First-principles data

| formula | symmetry | system | functional | volume [Å³ per atom] |
|---|---|---|---|---|
| NiRu5 | P-6m2 | at 5 GPa | PET-OMat-S (machine-learned potential) | 13.1 |
| FrRbK2OBr2 | I4mm | - | DFT-LDA | 31.8 |
| SrCaAu2Ga2 | P-3m1 | - | r2SCAN meta-GGA | 23.2 |
| Ta6TeS3 | Amm2 | - | rVV10 | 19.9 |